Q: What does r2SCAN+SOC give for CaMgAgGa in F-43m (remark: doubtful: it includes the strain energy of another functional's geometry)?
A: The formation energy from the elements is -0.29 eV per atom.

Q: What does SevenNet-0 (machine-learned potential) give for TiPtS4 in I41md?
A: The formation energy from the elements is -0.62 eV per atom.

Task: estimate the r2SCAN+SOC result for hexagonal Y3IrPd2Al3 in P-62m (remark: doubtful: it includes the strain energy of another functional's geometry).
Answer: formation energy from the elements -0.95 eV per atom

Q: What does DFT (PBEsol) give for tetragonal VCoPtPd in I-4m2 (remark: doubtful)?
A: The formation energy from the elements is -0.27 eV per atom.

Task: estimate the hybrid DFT (HSE06) result for rhombohedral Ir4SbAs3S4 in R3.
Answer: formation energy from the elements -0.74 eV per atom

Q: What does PET-MAD-S 1.6 (machine-learned potential) give for monoclinic Ba3SrCa4Sn4 in Pm?
A: The formation energy from the elements is -0.83 eV per atom.

Q: What does PET-OMat-S (machine-learned potential) give for monoclinic Ga3Al2N2Sb2P in Cm?
A: The formation energy from the elements is -0.20 eV per atom.

Q: What does SevenNet-0 (machine-learned potential) give for CuAg3Bi2O8 in P-1?
A: The formation energy from the elements is -0.62 eV per atom.

Q: What does N12 give for triclinic Li4SnPbI8 in P-1 (remark: doubtful: it includes the strain energy of another functional's geometry)?
A: The formation energy from the elements is -0.85 eV per atom.

Q: What does DFT (PBEsol) give for VO2 in I4/m?
A: The formation energy from the elements is -2.38 eV per atom.
When VO2 (P21/c) is measured, the formation enthalpy is -172 kcal/mol (298 K).

Task: estimate the SevenNet-l3i5 (machine-learned potential) result for rhombohedral Mn5Al8.
Answer: formation energy from the elements -0.24 eV per atom
When it is measured, the formation enthalpy is -40.8 kcal/mol, or -0.136 eV/atom (298 K).

Q: What does hybrid DFT (HSE06) give for tetragonal BPSe4 in I-4?
A: The formation energy from the elements is -0.13 eV per atom.